At the r²SCAN level, chromium(III) carbodiimide [R-3c, No. 167] shows a crystallographic density Dx of 3.05 g/cc, a ΔE vs. competing phases of 51 meV atom⁻¹ and a cohesive energy Ec of 5.59 eV per atom.
At the r²SCAN level, Mn5GaN2 [Cmmm, No. 65] shows a crystallographic density Dx of 6.47 g/cc, a ΔE vs. competing phases of 11 meV atom⁻¹, a cohesive energy Ec of 4.00 eV per atom and a D(EF) of 0.56 per eV per atom.
At the PBE0 level, Sc5Re2O12 [C2/m, No. 12] shows a crystallographic density Dx of 6.10 g/cc.
At the r2SCAN+rVV10 level, TlIn4Al5F30 [P-1, No. 2] shows a crystallographic density Dx of 4.73 g/cc, a ΔE vs. competing phases of 10 meV atom⁻¹ and a cohesive energy Ec of 4.74 eV per atom.
At the r2SCAN+rVV10 level, Ag2CuSbSe4 [I-42m, No. 121] shows a crystallographic density Dx of 5.88 g/cc, a ΔE vs. competing phases of 58 meV atom⁻¹, a cohesive energy Ec of 3.14 eV per atom and a D(EF) of 0.12 per eV per atom.
At the r2SCAN+rVV10 level, ZnInO(PO4) [Pnma, No. 62] shows a crystallographic density Dx of 5.08 g/cc, a ΔE vs. competing phases of 11 meV atom⁻¹ and a cohesive energy Ec of 4.90 eV per atom.
At the r2SCAN+rVV10 level, WTeSe [R3m] shows a crystallographic density Dx of 9.34 g/cc, a ΔE vs. competing phases of 48 meV atom⁻¹ and a cohesive energy Ec of 4.85 eV per atom.
According to r²SCAN, V2SiO4 [Fd-3m, No. 227] has a crystallographic density Dx of 4.66 g/cc, a ΔE vs. competing phases of -14 meV atom⁻¹ and a cohesive energy Ec of 6.23 eV per atom.
According to r2SCAN+rVV10, LiCdTeCl [I212121] has a crystallographic density Dx of 4.31 g/cc, a ΔE vs. competing phases of 199 meV atom⁻¹ and a cohesive energy Ec of 2.81 eV per atom.
According to r2SCAN+rVV10, Li3Ba2AgTe4 [P-3m1] has a crystallographic density Dx of 4.91 g/cc, a ΔE vs. competing phases of 20 meV atom⁻¹ and a cohesive energy Ec of 3.62 eV per atom.
According to r²SCAN, BaGaTh6N4 [P4/mmm] has a crystallographic density Dx of 9.99 g/cc, a ΔE vs. competing phases of 157 meV atom⁻¹, a cohesive energy Ec of 6.07 eV per atom and a D(EF) of 0.46 per eV per atom.
At the GGA-PBEsol level, Er15Lu48Si [P-6m2, No. 187] shows a crystallographic density Dx of 10.32 g/cc, a ΔE vs. competing phases of 20 meV atom⁻¹ and a D(EF) of 1.52 per eV per atom.
According to r²SCAN, HgB18As4P16 [P-42m, No. 111] has a crystallographic density Dx of 3.92 g/cc, a ΔE vs. competing phases of 28 meV atom⁻¹ and a cohesive energy Ec of 4.92 eV per atom.
At the r2SCAN+U level, barium zinc oxide [P3_121, No. 152] shows a crystallographic density Dx of 5.80 g/cc and a ΔE vs. competing phases of -11 meV atom⁻¹.
According to r²SCAN, Mn3Pd [Pm-3n, No. 223] has a crystallographic density Dx of 7.64 g/cc, a ΔE vs. competing phases of 25 meV atom⁻¹, a cohesive energy Ec of 3.69 eV per atom and a D(EF) of 0.44 per eV per atom.
At the r²SCAN level, Zr2Ru9AlC3 [Pmmm, No. 47] shows a crystallographic density Dx of 9.66 g/cc, a ΔE vs. competing phases of 81 meV atom⁻¹, a cohesive energy Ec of 6.58 eV per atom and a D(EF) of 0.34 per eV per atom.